Simulation summary

- α-cristobalite SiO2(101) with 4.9 single silanols per nm², band of the bend of OH bonded to Hf and Si (one mode per cell) at the reacting site after the step O-H* + Hf(NEtMe)4 → O-Hf(NEtMe)3* + HNEtMe, 1.6 nm² cell: rev-vdW-DF2 (remark: not checked against measurements; the product may have lower forms) I<sub>IR</sub> per cell (E ⊥ surface) 33 km/mol
- hydroxylated (-111)-oriented monoclinic HfO<sub>2</sub> surface with 2.3 × 10¹⁴ terminal and 2.3 × 10¹⁴ bridging OH per cm², band of the bend of OH bonded to two Hf (mixed with the Hf-O stretch of OH bonded to two Hf; the 4th highest in wavenumber of 5 such; one mode per cell) at the reacting site after the step O-H* + HfCl4 → O-HfCl3* + HCl, 1.3 nm² cell: DFT (PBEsol) (remark: not checked against measurements; the product may have lower forms; less sure, as it couples to atoms that were held) I<sub>IR</sub> per cell (E ⊥ surface) 0.4 km/mol
- β-Si<sub>3</sub>N<sub>4</sub>(0001) covered with NH<sub>2</sub> (6.0 nm⁻²) and NH (6.0 nm⁻²), band of the rock of NH2 bonded to Si (7 modes per cell) at the reacting site before the step N-H* + MoF6 → N-MoF5* + HF, 1.5 nm² cell: DFT (PBEsol) (remark: not checked against measurements; rough, from few k-points) infrared band strength per cell, summed over the two in-plane axes 650 km/mol
- otherwise H-passivated Si(001)-(2×1) surface, band of the wag of BH2 bonded to Ge and Si (mixed with the bend of SiH bonded to B and two Si; the higher in wavenumber of 2 such; one mode per cell) at the reacting site after the step BH3(g) → BH2* + H* (at the two atoms of one dimer (bare Si and bare Ge)), 2.4 nm² cell: DFT (PBEsol) (remark: not checked against measurements; the product may have lower forms; rough, from few k-points) infrared band strength per cell, summed over the two in-plane axes 40 km/mol
- hydroxylated wurtzite ZnO(0001), with 5.6 bridging OH per nm², band of the antisymmetric Si-C stretch of CH3 bonded to Si (mixed with the rock of CH3 bonded to Si; one mode per cell) at the reacting site after the step O-H* + SiMe3(NMe2) → O-SiMe3* + HNMe2, 1.1 nm² cell: DFT (PBEsol) (remark: not checked against measurements; the slab has an unscreened polarization field; the product may have lower forms; rough, from few k-points) infrared band strength per cell, summed over the two in-plane axes 4.2 km/mol
- amorphous Si2N2O with 1.7 NH2, 3.4 OH and 3.4 NH per nm², band of the bend of OH bonded to Si (mixed with the antisymmetric Si-N stretch of NH bonded to two Si; the 2nd highest in wavenumber of 3 such; one mode per cell), 1.2 nm² cell: r²SCAN+rVV10 (remark: not checked against measurements; one small patch, and a learned potential made the glass) I<sub>IR</sub> per cell (E ⊥ surface) 0.1 km/mol
- Ge(100)-(2×1), with one OH and one H on each dimer, and every OH on the same side of the row, band of the rock of CH3 bonded to N (the lower in wavenumber of 2 such; 3 modes per cell) at the reacting site after the step O-H* + Hf(NEtMe)4 → O-Hf(NEtMe)3* + HNEtMe, 1.3 nm² cell: rev-vdW-DF2 (remark: not checked against measurements; the product may have lower forms) I<sub>IR</sub> per cell (E ⊥ surface) 0.8 km/mol
- AlN(10-10) surface with each top-layer Al capped by one NH<sub>2</sub> and each top-layer N by one H, band of the Al-N stretch of NH2 bonded to Al (mixed with the motion of the slab's own bonds; the lower in wavenumber of 2 such; 2 modes per cell) at the reacting site before the step N-H* + Hf(NMe2)4 → N-Hf(NMe2)3* + HNMe2, 0.9 nm² cell: rev-vdW-DF2 (remark: not checked against measurements) I<sub>IR</sub> per cell (E ⊥ surface) 0.6 km/mol
- fluorinated α-Al2O3(0001), with 5.1 terminal F and 5.1 bridging F per nm², band of the Al-F stretch of F bonded to Al (mixed with the motion of the slab's own bonds; 7 modes per cell), 1.4 nm² cell: r²SCAN+rVV10 (remark: not checked against measurements) I<sub>IR</sub> per cell (E ⊥ surface) 520 km/mol
- bare Ru(0001), band of the up-and-down vibration of H bonded to three Ru (one mode per cell) at the reacting site after the step NH3 → NH2* + H* (NH3 dissociates at a bond to H), 1.0 nm² cell: rev-vdW-DF2 (remark: not checked against measurements; the product may have lower forms) I<sub>IR</sub> per cell (E ⊥ surface) 0.1 km/mol
- hydrogen-covered (0001) face of 4H-SiC with bilayer-height steps, band of the C-H stretch of CH bonded to three Si (one mode per cell) at the reacting site before the step H* + H* → H2(g) (at an atom of a step's edge and the lower terrace's nearest (C-H and Si-H); with very narrow terraces), 2.6 nm² cell: rev-vdW-DF2 (remark: not checked against measurements) I<sub>IR</sub> per cell (E ⊥ surface) 0.0 km/mol